First-principles data

famatinite-type Cu3AsSe4, point defect Be_Cu (site 1 of 2), sublattice concentration 1/12 / HSE06 hybrid DFT / density of states within about 0.4 eV of the Fermi level: 0.155 states/eV per atom
ScInS2, (11-20) film, about 7 Å thick (on the ordered crystal's own axes), with Te for the outermost S / HSE06 hybrid DFT / calculated smallest direct gap: 1.456 eV